Calculations on vanadium (V, which isn't a vacancy) on Al's site in GaAl3P4 (P-43m) (an ordered alloy) with HSE06 yield a distance from the V atom to its nearest neighbour, P (charge -1) of 2.42 Å and a displacement of the V atom from the lattice site (charge -1) of 0.10 Å.